{"formula": "Rh2BaB2", "sg": "I4/mmm", "xc": "r2SCAN", "bulk modulus [GPa]": 98}
{"formula": "Bi2Pb2Se5", "sg": "P-3m1", "xc": "r2SCAN+rVV10", "bulk modulus [GPa]": 40}
{"formula": "InAgLi2", "sg": "F-43m", "xc": "r2SCAN", "width of the clear window above the lowest plasmon [eV]": 0.00, "width of the hyperbolic range of photon energy [eV]": 0.00, "chroma C*": 26, "lightness L*": 95, "redness a*": -8, "yellowness b*": 25}
{"formula": "CaZn2Te3", "sg": "Cc", "xc": "HSE06", "computed least direct gap [eV]": 2.45}
{"formula": "ordered HgTe0.75S0.25", "sg": "P-4m2", "xc": "HSE06", "density [g/cm³]": 7.69, "energy above competing phases [meV/atom]": 23}
{"formula": "Te4O9", "sg": "R-3", "xc": "r2SCAN+rVV10", "lattice thermal conductivity along a at 300 K by the Boltzmann equation in r2SCAN [W/(m K)]": 3.43, "lattice thermal conductivity along b at 300 K by the Boltzmann equation in r2SCAN [W/(m K)]": 3.43, "lattice thermal conductivity along c at 300 K by the Boltzmann equation in r2SCAN [W/(m K)]": 1.32, "free path beyond which half of the heat is carried at 300 K by the Boltzmann equation in r2SCAN [nm]": 33.4, "mean lattice thermal conductivity with one isotope of each element at 300 K by the Boltzmann equation in r2SCAN [W/(m K)]": 2.74, "share of the heat-carrying phonons' scattering that is by four-phonon collisions at 300 K by the Boltzmann equation in r2SCAN [%]": 13.3}
{"formula": "Ca2La2MgTi3O12", "sg": "P1", "xc": "r2SCAN", "lattice thermal conductivity along a at 300 K by the Boltzmann equation in r2SCAN [W/(m K)]": 2.60, "lattice thermal conductivity along b at 300 K by the Boltzmann equation in r2SCAN [W/(m K)]": 2.42, "lattice thermal conductivity along c at 300 K by the Boltzmann equation in r2SCAN [W/(m K)]": 2.32, "free path beyond which half of the heat is carried at 300 K by the Boltzmann equation in r2SCAN [nm]": 13.0, "mean lattice thermal conductivity with one isotope of each element at 300 K by the Boltzmann equation in r2SCAN [W/(m K)]": 2.45, "share of the heat-carrying phonons' scattering that is by four-phonon collisions at 300 K by the Boltzmann equation in r2SCAN [%]": 9.6}
{"formula": "CeLi8O6", "sg": "R-3", "case": "wavelength: 210, thickness: 2000, diameter: 80, bias: 5, gap: HSE06, bands: semilocal", "xc": "a photodiode's simulation (drift-diffusion, with HSE06's gap and AMSET on r2SCAN's bands)", "photodiode bandwidth [GHz]": 0.33, "quantum efficiency at 210 nm [%]": 100, "bandwidth-efficiency product [GHz]": 0.33, "saturation current density [A/cm²]": 27.5}